Computed values

[r2SCAN+rVV10] Ag3Al [Pmmn], (100) surface, 9.2 Å film (remark: doubtful: it includes the strain energy of another functional's geometry): γ_surf = 1.19 J/m2
[DFT-PBEsol] Ni2GeSi [Pmn21], (100) surface, 10.1 Å film: γ_surf = 1.90 J/m2
[DFT-r2SCAN] ordered Ta₀.₂₅Nb₀.₇₅P [C2]: E_f = -1.08 eV/atom
[MACE-MPA-0 (machine-learned potential)] Ca3Au [Pnma], (100) surface, 3.9 Å film: γ_surf = 0.46 J/m2